When a surface Ti atom (bonded to 3 N, and to 2 O of the adsorbate; 0.8 Å above the adsorbate-free surface's top heavy atom) beside intact adsorbed O2 on NH/TiN(111) (1 ML, bulk-continuation N sites) (coverage 1.08 × 10¹⁴ cm⁻²) is calculated with PBEsol ΔSCF on r2SCAN+rVV10 geometries (remark: its lab check passed, but had no case like this; an idealized termination; its calibration, in a metal, may not carry over; a bond of the surface opens), the EB(Ti 2p3/2) (EF = 0, calibrated to one experimental line) is 455.43 eV.